DFT results

compound & symmetry & theory & remark & energy of mixing from CaTiSiO5 and CaTiSnO5 in the C2/c structure [meV/atom] \\
\hline
monoclinic Ca$_{2}$Ti$_{2}$SnSiO$_{10}$ & #5 & rigid-ion Morse (force field) & doubtful: the cell and its end members may not have kept one structure & 30.63 \\